Calculated properties

formula & case & method & result \\
\hline
gas-phase formation of Ru(OH)$_{3}$Cl and HCl from Ru(OH)$_{2}$Cl$_{2}$ and H$_{2}$O by protonolysis & - & ωB97X-D3(BJ) & Ru-O distance (new bond in the first product) 1.82 Å; Ru-O Mayer bond order (new bond in the first product) 1.01; Hirshfeld charge on the Ru in the first product 0.71 e; H-Cl distance (new bond in the second product) 1.28 Å; H-Cl Mayer bond order (new bond in the second product) 0.99 \\
the product complex of the gas-phase ligand exchange Ru(acac)2(CO)2 + SiH(CH3)3 → RuH(acac)(CO)2 + Si(CH3)3(OC(CH3)(CHC(CH3)(O))) & singlet; acac: acetylacetonate & ωB97X-D3(BJ) & Ru-O distance (bond that the reaction breaks) 2.24 Å; Ru-O Mayer bond order (bond that the reaction breaks) 0.14; Si-H distance (bond that the reaction breaks) 3.03 Å; Si-H Mayer bond order (bond that the reaction breaks) 0.02; Ru-H distance (bond that the reaction forms) 1.58 Å; Ru-H Mayer bond order (bond that the reaction forms) 0.88 \\